Computed values

- GaAl3As2SbP (space group Pm, no. 6), Zn incorporated on the Ga sublattice (Zn_Ga), 1 in 4: DFT-PBEsol (remark: doubtful) energy of substitution 0.47 eV
- Mg4ZnO5 (space group R-3m), Ag substituting for Zn, 1 in 4: PET-OMat-S (machine-learned potential) energy of substitution 3.58 eV
- CsRb3 (space group Fm-3m), Ba substituting for Cs, 1 in 8: DFT-PBEsol energy of substitution 0.60 eV
- SnSi2Ge3 (space group P3m1, no. 156), Ta incorporated on the Sn sublattice (Ta_Sn), 1 in 4: DFT-PBE energy of substitution 2.19 eV
- GeSi5N8 (space group I-4, no. 82), Ga incorporated on the Si sublattice (Ga_Si) (site 2 of 2), 1 in 10: DFT-PBE energy of substitution 2.65 eV
- Ga5AlSb6 (space group P3m1), Si substituting for Ga (site 4 of 5), 1 in 15: SCAN (remark: doubtful: it includes the strain energy of another functional's geometry) energy of substitution 1.28 eV
- V2Si3C5 (space group P3m1, no. 156), Ga incorporated on the Si sublattice (Ga_Si) (site 2 of 3), 1 in 12: PET-OMat-S (machine-learned potential) energy of substitution 1.52 eV
- Mg2Cd3Te5 (space group Cm, no. 8), In incorporated on the Mg sublattice (In_Mg) (site 2 of 2), 1 in 6: DFT-r2SCAN energy of substitution 2.05 eV
- TaWSe2Te2 (space group P3m1, no. 156), Bi incorporated on the Se sublattice (Bi_Se) (next to 3 Ta), under +2% of biaxial strain in the (0001) plane, 1 in 8: r2SCAN+rVV10 (remark: doubtful: it includes the strain energy of another functional's geometry) energy of substitution 2.47 eV
- TiCrCo4 (space group F-43m, no. 216), W incorporated on the Ti sublattice (W_Ti), 1 in 4: PET-OMat-S (machine-learned potential) energy of substitution 1.01 eV
- WAl5 (space group P6322, no. 182), In incorporated on the Al sublattice (In_Al) (site 2 of 3), 1 in 30: revTPSS (remark: doubtful: it includes the strain energy of another functional's geometry) energy of substitution 1.15 eV
- Fe6PtNi (space group Fm-3m, no. 225), Pd incorporated on the Ni sublattice (Pd_Ni), 1 in 4: DFT-PBE energy of substitution -0.11 eV
- Ba2SrZr2SnO9 (space group Cmmm, no. 65), Cl incorporated on the O sublattice (Cl_O) (site 2 of 4), 1 in 18: r2SCAN+rVV10 (remark: doubtful: it includes the strain energy of another functional's geometry) energy of substitution 4.91 eV
- fluorite-type AuGa2, Sn incorporated on the Ga sublattice (Sn_Ga), 1 in 16: DFT-r2SCAN energy of substitution 0.33 eV
- Rb2ClI (space group P4/mmm, no. 123), Te incorporated on the Cl sublattice (Te_Cl), 1 in 8: DFT-PBE (remark: doubtful: it includes the strain energy of another functional's geometry) energy of substitution 2.98 eV
- KNaI2 (space group R-3m, no. 166), Br incorporated on the I sublattice (Br_I), 1 in 14: DFT-PBEsol energy of substitution -0.42 eV
- ZrPtS4 (space group P3m1, no. 156), Nb incorporated on the Zr sublattice (Nb_Zr), 1 in 4: PET-OMat-S+D3(BJ) (machine-learned potential) energy of substitution 1.91 eV
- MgCNi3 (space group R-3m, no. 166), N incorporated on the C sublattice (N_C), 1 in 7: PET-OMat-S (machine-learned potential) energy of substitution -0.34 eV
- Cd2HgS2Te (space group P3m1, no. 156), P incorporated on the S sublattice (P_S) (next to 3 Cd and 1 Hg), 1 in 8: DFT-PBEsol energy of substitution 1.28 eV
- Ba2Zr7O16 (space group R-3, no. 148), Hf incorporated on the Zr sublattice (Hf_Zr) (6-fold site), 1 in 7: RPBE energy of substitution -0.25 eV
- Cd2ZnS3 (space group P3m1, no. 156), Mg incorporated on the Cd sublattice (Mg_Cd) (site 1 of 2), 1 in 8: DFT-PBE energy of substitution -1.58 eV
- Hf2GaSb3 (space group P-4m2, no. 115), Pb incorporated on the Ga sublattice (Pb_Ga), 1 in 4: r2SCAN+rVV10 (remark: doubtful: it includes the strain energy of another functional's geometry) energy of substitution 1.25 eV
- diamond-cubic Ge, substitutional Si impurity (Si_Ge), 1 in 32: DFT (LDA) energy of substitution 0.05 eV
- TaNb2N3 (space group P-6m2, no. 187), Sb incorporated on the Nb sublattice (Sb_Nb), 1 in 8: RPBE (remark: doubtful: it includes the strain energy of another functional's geometry) energy of substitution 5.97 eV